First-principles data

Within HSE06, Cs3AuSn4 (space group Pmmn, #59) is found to have a calculated lowest direct bandgap of 1.23 eV.